Formula & Space group & Method & Result \\
\hline
hexagonal vanadium copper antimonide V2Cu3Sb4 & P6_3/mmc & DFT-r2SCAN & rms displacement along one axis at 0 K (V) 0.039 Å; rms displacement along one axis at 0 K (Cu) 0.053 Å; rms displacement along one axis at 0 K (Sb) 0.037 Å \\
orthorhombic chromium(II) orthosilicate & Fddd & r2SCAN+U & rms displacement along one axis at 0 K (Cr) 0.043 Å; rms displacement along one axis at 0 K (Si) 0.040 Å; rms displacement along one axis at 0 K (O) 0.055 Å \\
tetragonal PrBi2O4I & P4/mmm & DFT-r2SCAN & rms displacement along one axis at 0 K (Pr) 0.033 Å; rms displacement along one axis at 0 K (Bi) 0.031 Å; rms displacement along one axis at 0 K (O) 0.057 Å; rms displacement along one axis at 0 K (I) 0.045 Å \\
orthorhombic SnSiP3 & Pnma & DFT-r2SCAN & rms displacement along one axis at 0 K (Sn) 0.042 Å; rms displacement along one axis at 0 K (Si) 0.050 Å; rms displacement along one axis at 0 K (P) 0.051 Å \\
orthorhombic RbAlSiO4 & Pna2_1 & DFT-r2SCAN & rms displacement along one axis at 0 K (Rb) 0.055 Å; rms displacement along one axis at 0 K (Al) 0.045 Å; rms displacement along one axis at 0 K (Si) 0.042 Å; rms displacement along one axis at 0 K (O) 0.063 Å \\
tetragonal gallium chromium tungsten oxide GaCrWO6 & P4_2nm & r2SCAN+U & rms displacement along one axis at 0 K (Ga) 0.036 Å; rms displacement along one axis at 0 K (Cr) 0.035 Å; rms displacement along one axis at 0 K (W) 0.026 Å; rms displacement along one axis at 0 K (O) 0.051 Å \\
orthorhombic aluminum chromium sulfide AlCrS3 & Pnma & DFT-r2SCAN & rms displacement along one axis at 0 K (Al) 0.052 Å; rms displacement along one axis at 0 K (Cr) 0.042 Å; rms displacement along one axis at 0 K (S) 0.050 Å \\
rhombohedral barium palladium oxide Ba4PdO6 & R-3c & DFT-r2SCAN & rms displacement along one axis at 0 K (Ba) 0.037 Å; rms displacement along one axis at 0 K (Pd) 0.031 Å; rms displacement along one axis at 0 K (O) 0.060 Å \\
tetragonal tantalum nitride Ta4N5 & I4/m & DFT-r2SCAN & rms displacement along one axis at 0 K (Ta) 0.027 Å; rms displacement along one axis at 0 K (N) 0.049 Å \\
BaFe(SO4)2 & P-1 & r2SCAN+U & rms displacement along one axis at 0 K (Ba) 0.039 Å; rms displacement along one axis at 0 K (Fe) 0.044 Å; rms displacement along one axis at 0 K (S) 0.043 Å; rms displacement along one axis at 0 K (O) 0.064 Å \\
monoclinic silver magnesium indium selenide AgMg2InSe4 & Cm & r2SCAN+rVV10 & rms displacement along one axis at 0 K (Ag) 0.060 Å; rms displacement along one axis at 0 K (Mg) 0.063 Å; rms displacement along one axis at 0 K (In) 0.045 Å; rms displacement along one axis at 0 K (Se) 0.048 Å \\
thortveitite (Sc2Si2O7) & C2/m & DFT-r2SCAN & rms displacement along one axis at 0 K (Sc) 0.040 Å; rms displacement along one axis at 0 K (Si) 0.040 Å; rms displacement along one axis at 0 K (O) 0.056 Å \\
Mg6CoMnO8 & P4/mmm & r2SCAN+U & rms displacement along one axis at 0 K (Mg) 0.048 Å; rms displacement along one axis at 0 K (Co) 0.038 Å; rms displacement along one axis at 0 K (Mn) 0.039 Å; rms displacement along one axis at 0 K (O) 0.052 Å \\
Sc2S3 & C2/c & DFT-r2SCAN & rms displacement along one axis at 0 K (Sc) 0.047 Å; rms displacement along one axis at 0 K (S) 0.051 Å \\
Sc3GaO & Pm-3m & DFT-r2SCAN & rms displacement along one axis at 0 K (Sc) 0.046 Å; rms displacement along one axis at 0 K (Ga) 0.043 Å; rms displacement along one axis at 0 K (O) 0.052 Å \\
monoclinic TeSe2 & C2 & r2SCAN+rVV10 & rms displacement along one axis at 0 K (Te) 0.044 Å; rms displacement along one axis at 0 K (Se) 0.049 Å \\